Calculated properties

w-AlN, S–vacancy complex (S_N–V_N), charge -1, spin 1/2, about C1 symmetry, nucleus: N with 4 Al at 1.86 to 1.97 Å, 4.7 Å from the atom with the most spin; r2SCAN on HSE06 geometries (remark: in a test radical the isotropic part was over 25% off the all-electron value); isotropic ¹⁴N hyperfine coupling a: 22.6 MHz; axial ¹⁴N hyperfine coupling b (A∥ = a + 2b): 1.78 MHz